Simulation summary

BLYP+D3 run on LaNaK2F6 in P4/mcc finished: total-energy difference E − E(ordered I4/m) = 62.94 meV/atom
PBEsol+U run on Sr2CrTaO6 in P4/mbm (remark: not the ground state; doubtful: it includes the strain energy of another functional's geometry) finished: total-energy difference E − E(ordered I4/m) = 36.29 meV/atom